* MgYCI (P-3m1, no. 164): HSE06+D3 mean atomic volume 20.6 Å³/atom